Calculated properties

Crystal; Case; Theory; Remark; net per-cycle Cu growth at 300 °C [atoms/nm²]; net per-cycle Cu growth at 400 °C [atoms/nm²]
thermal ALD of Cu on Cu(111) with an [Cu(Me-amd)]2 half-cycle then a Si2H6 half-cycle; doses: 10 Pa for 2 s then 100 Pa for 10 s, with 5 s purges, Me-amd: N,N'-dimethylacetamidinate; a mean-field microkinetic model on r²SCAN+rVV10//rev-vdW-DF2 (worse than guessing on published processes); "this model missed its lab check; the precursor already loosens a ligand as it lands; the model has no sink for the precursor's carbon, so any that stays limits growth; unlimited, CVD-like growth from an endless supply of gas, with solid Si3N4 favoured"; 33000; 240000